DFT results

At the r2SCAN level, La2Al3Sn in #25 shows a number of electrons in occupied 5d states per La atom of 2.2, a barycentre of the filled part of the La 5d band referenced to the Fermi energy of -1.65 eV, a number of electrons in occupied 4f states per La atom of 0.1, a barycentre of the filled part of the La 4f band referenced to the Fermi energy of -1.57 eV, a number of electrons in occupied 3p states per Al atom of 2.2 and a barycentre of the filled part of the Al 3p band referenced to the Fermi energy of -2.30 eV. According to r2SCAN+rVV10, K4La3CeS8 in #166 has a number of electrons in occupied 4f states per Ce atom of 1.2, a Ce 4f-band center vs. VBM (occupied states) of -0.26 eV, a number of electrons in occupied 3p states per S atom of 4.8 and a S 3p-band center vs. VBM (occupied states) of -2.94 eV. At the r2SCAN level, AgH2F3 in #15 shows a number of electrons in occupied 4d states per Ag atom of 10, an Ag 4d-band center vs. VBM (occupied states) of -0.53 eV, a number of electrons in occupied 1s states per H atom of 0.3, a H 1s-band center vs. VBM (occupied states) of -7.46 eV, a number of electrons in occupied 2p states per F atom of 5.6 and a F 2p-band center vs. VBM (occupied states) of -4.06 eV. At the r2SCAN+rVV10 level, C22H24Er2O16 in #2 shows a number of electrons in occupied 5d states per Er atom of 1.2, an Er 5d-band center vs. VBM (occupied states) of -3.96 eV, a number of electrons in occupied 1s states per H atom of 0.6, a H 1s-band center vs. VBM (occupied states) of -5.34 eV, a number of electrons in occupied 2p states per C atom of 2.6 and a C 2p-band center vs. VBM (occupied states) of -4.49 eV. According to r2SCAN, CoGeS in #4 has a number of electrons in occupied 3d states per Co atom of 7.9, a Co 3d-band center vs. VBM (occupied states) of -1.90 eV, a number of electrons in occupied 4s states per Ge atom of 1.5, a Ge 4s-band center vs. VBM (occupied states) of -8.09 eV, a number of electrons in occupied 4p states per Ge atom of 2.5 and a Ge 4p-band center vs. VBM (occupied states) of -3.50 eV. At the r2SCAN level, Hf5Ru6In in #71 shows a number of electrons in occupied 5p states per In atom of 2.2 and a barycentre of the filled part of the In 5p band referenced to the Fermi energy of -3.30 eV. According to r2SCAN+U+rVV10, LiFe3Cl9 in #9 has a number of electrons in occupied 3d states per Fe atom of 6.0, a Fe 3d-band center vs. VBM (occupied states) of -5.33 eV, a number of electrons in occupied 3p states per Cl atom of 5.5 and a Cl 3p-band center vs. VBM (occupied states) of -2.55 eV. At the r2SCAN level, RuMo2Se4 in P-1 shows a number of electrons in occupied 4d states per Ru atom of 7.0, a Ru 4d-band center vs. VBM (occupied states) of -3.00 eV, a number of electrons in occupied 4d states per Mo atom of 5.1, a Mo 4d-band center vs. VBM (occupied states) of -2.84 eV, a number of electrons in occupied 4p states per Se atom of 4.3 and a Se 4p-band center vs. VBM (occupied states) of -3.28 eV. At the r2SCAN+U level, BaFeMo2O8 in #12 shows a number of electrons in occupied 2p states per O atom of 4.8 and an O 2p-band center vs. VBM (occupied states) of -4.18 eV. At the r2SCAN level, MnPdGe in P-62m shows a number of electrons in occupied 4p states per Ge atom of 3.2 and a barycentre of the filled part of the Ge 4p band referenced to the Fermi energy of -3.89 eV. At the r2SCAN level, Zr3PdPt2Zn3 in #189 shows a number of electrons in occupied 4d states per Zr atom of 3.2, a barycentre of the filled part of the Zr 4d band referenced to the Fermi energy of -2.53 eV, a number of electrons in occupied 4d states per Pd atom of 9.4, a barycentre of the filled part of the Pd 4d band referenced to the Fermi energy of -3.50 eV, a number of electrons in occupied 5d states per Pt atom of 8.9 and a barycentre of the filled part of the Pt 5d band referenced to the Fermi energy of -4.15 eV. According to r2SCAN, SrTiNi2 in #123 has a number of electrons in occupied 3d states per Ti atom of 3.0, a barycentre of the filled part of the Ti 3d band referenced to the Fermi energy of -2.09 eV, a number of electrons in occupied 3d states per Ni atom of 8.9 and a barycentre of the filled part of the Ni 3d band referenced to the Fermi energy of -1.86 eV. According to r2SCAN+rVV10, C20H36I2N4NiO2 in #2 has a number of electrons in occupied 2p states per C atom of 2.9, a C 2p-band center vs. VBM (occupied states) of -5.80 eV, a number of electrons in occupied 2p states per O atom of 4.3, an O 2p-band center vs. VBM (occupied states) of -4.77 eV, a number of electrons in occupied 5p states per I atom of 5.4 and an I 5p-band center vs. VBM (occupied states) of -1.75 eV. At the r2SCAN level, LaMg2Ge2 in P4/mmm shows a number of electrons in occupied 4p states per Ge atom of 3.4 and a barycentre of the filled part of the Ge 4p band referenced to the Fermi energy of -2.71 eV. At the r2SCAN+rVV10 level, Cs5Au2HCl in Cmcm shows a number of electrons in occupied 3p states per Cl atom of 5.8 and a barycentre of the filled part of the Cl 3p band referenced to the Fermi energy of -5.31 eV. According to r2SCAN, Ti6CoGa2 in #189 has a number of electrons in occupied 4p states per Ga atom of 2.7 and a barycentre of the filled part of the Ga 4p band referenced to the Fermi energy of -2.24 eV. According to r2SCAN, Ca3Si4 in #176 has a number of electrons in occupied 3p states per Si atom of 3.5 and a Si 3p-band center vs. VBM (occupied states) of -2.51 eV. At the r2SCAN level, La5Y2In in #42 shows a number of electrons in occupied 5d states per La atom of 2.4, a barycentre of the filled part of the La 5d band referenced to the Fermi energy of -1.00 eV, a number of electrons in occupied 4f states per La atom of 0.1, a barycentre of the filled part of the La 4f band referenced to the Fermi energy of -0.60 eV, a number of electrons in occupied 4d states per Y atom of 1.8 and a barycentre of the filled part of the Y 4d band referenced to the Fermi energy of -0.85 eV. According to r2SCAN, Ag7Se3F in #8 has a number of electrons in occupied 4d states per Ag atom of 9.8, a barycentre of the filled part of the Ag 4d band referenced to the Fermi energy of -4.12 eV, a number of electrons in occupied 4p states per Se atom of 4.8, a barycentre of the filled part of the Se 4p band referenced to the Fermi energy of -3.31 eV, a number of electrons in occupied 2p states per F atom of 5.7 and a barycentre of the filled part of the F 2p band referenced to the Fermi energy of -4.65 eV. At the r2SCAN+rVV10 level, zinc-blende InP in F-43m shows a number of electrons in occupied 5s states per In atom of 1.0, an In 5s-band center vs. VBM (occupied states) of -6.04 eV, a number of electrons in occupied 5p states per In atom of 1.7, a number of electrons in occupied 3p states per P atom of 3.9 and a P 3p-band center vs. VBM (occupied states) of -2.57 eV. According to r2SCAN+rVV10, ordered Ba2NBr0.5Cl0.5 in #166 has a number of electrons in occupied 3p states per Cl atom of 5.7 and a Cl 3p-band center vs. VBM (occupied states) of -4.79 eV. At the r2SCAN level, FePt4 in #5 shows a number of electrons in occupied 3d states per Fe atom of 6.4, a barycentre of the filled part of the Fe 3d band referenced to the Fermi energy of -3.89 eV, a number of electrons in occupied 5d states per Pt atom of 9.0 and a barycentre of the filled part of the Pt 5d band referenced to the Fermi energy of -3.51 eV. At the r2SCAN level, ScTiO in P4/nmm shows a number of electrons in occupied 3d states per Sc atom of 1.7, a barycentre of the filled part of the Sc 3d band referenced to the Fermi energy of -3.12 eV, a number of electrons in occupied 3d states per Ti atom of 2.9, a barycentre of the filled part of the Ti 3d band referenced to the Fermi energy of -1.10 eV, a number of electrons in occupied 2p states per O atom of 5.0 and a barycentre of the filled part of the O 2p band referenced to the Fermi energy of -6.71 eV. According to r2SCAN+U, CoPO4 in C2221 has a number of electrons in occupied 3d states per Co atom of 6.8, a Co 3d-band center vs. VBM (occupied states) of -4.26 eV, a number of electrons in occupied 3p states per P atom of 1.0, a P 3p-band center vs. VBM (occupied states) of -5.03 eV, a number of electrons in occupied 2p states per O atom of 5.0 and an O 2p-band center vs. VBM (occupied states) of -2.83 eV. At the r2SCAN level, Y3Ag2Au in #123 shows a number of electrons in occupied 4d states per Y atom of 2.1, a barycentre of the filled part of the Y 4d band referenced to the Fermi energy of -2.14 eV, a number of electrons in occupied 4d states per Ag atom of 9.7, a barycentre of the filled part of the Ag 4d band referenced to the Fermi energy of -5.22 eV, a number of electrons in occupied 5d states per Au atom of 9.6 and a barycentre of the filled part of the Au 5d band referenced to the Fermi energy of -5.07 eV. According to r2SCAN, Mg4Au3Ge in #123 has a number of electrons in occupied 5d states per Au atom of 9.8, a barycentre of the filled part of the Au 5d band referenced to the Fermi energy of -5.17 eV, a number of electrons in occupied 4s states per Ge atom of 1.8, a barycentre of the filled part of the Ge 4s band referenced to the Fermi energy of -8.15 eV, a number of electrons in occupied 4p states per Ge atom of 3.5 and a barycentre of the filled part of the Ge 4p band referenced to the Fermi energy of -2.93 eV. According to r2SCAN, La8Co2Ru in #12 has a number of electrons in occupied 5d states per La atom of 2.2, a barycentre of the filled part of the La 5d band referenced to the Fermi energy of -1.42 eV, a number of electrons in occupied 4f states per La atom of 0.2, a barycentre of the filled part of the La 4f band referenced to the Fermi energy of -1.33 eV, a number of electrons in occupied 3d states per Co atom of 7.9 and a barycentre of the filled part of the Co 3d band referenced to the Fermi energy of -1.72 eV. According to r2SCAN, ordered Hf0.5Ti0.5Ni2Al in #187 has a number of electrons in occupied 5d states per Hf atom of 3.1, a barycentre of the filled part of the Hf 5d band referenced to the Fermi energy of -2.52 eV, a number of electrons in occupied 3d states per Ti atom of 2.8, a barycentre of the filled part of the Ti 3d band referenced to the Fermi energy of -1.96 eV, a number of electrons in occupied 3d states per Ni atom of 8.8 and a barycentre of the filled part of the Ni 3d band referenced to the Fermi energy of -2.16 eV. At the r2SCAN level, Lu4Ni13C4 in #65 shows a number of electrons in occupied 5d states per Lu atom of 2.2, a barycentre of the filled part of the Lu 5d band referenced to the Fermi energy of -3.02 eV, a number of electrons in occupied 4f states per Lu atom of 14, a barycentre of the filled part of the Lu 4f band referenced to the Fermi energy of -4.70 eV, a number of electrons in occupied 3d states per Ni atom of 8.8 and a barycentre of the filled part of the Ni 3d band referenced to the Fermi energy of -2.20 eV. According to r2SCAN+rVV10, Rb2Pt(OH)6 in #147 has a number of electrons in occupied 4p states per Rb atom of 6.0, a Rb 4p-band center vs. VBM (occupied states) of -9.44 eV, a number of electrons in occupied 5d states per Pt atom of 7.7, a Pt 5d-band center vs. VBM (occupied states) of -3.12 eV, a number of electrons in occupied 2p states per O atom of 5.0 and an O 2p-band center vs. VBM (occupied states) of -3.50 eV. According to r2SCAN, Mn2RhN in #160 has a number of electrons in occupied 3d states per Mn atom of 5.4, a barycentre of the filled part of the Mn 3d band referenced to the Fermi energy of -3.16 eV, a number of electrons in occupied 4d states per Rh atom of 8.3, a barycentre of the filled part of the Rh 4d band referenced to the Fermi energy of -2.59 eV, a number of electrons in occupied 2p states per N atom of 4.4 and a barycentre of the filled part of the N 2p band referenced to the Fermi energy of -5.47 eV. According to r2SCAN+rVV10, TcCl2F5 in #2 has a number of electrons in occupied 4d states per Tc atom of 4.3, a Tc 4d-band center vs. VBM (occupied states) of -4.85 eV, a number of electrons in occupied 3p states per Cl atom of 4.8, a Cl 3p-band center vs. VBM (occupied states) of -2.14 eV, a number of electrons in occupied 2p states per F atom of 5.4 and a F 2p-band center vs. VBM (occupied states) of -4.61 eV.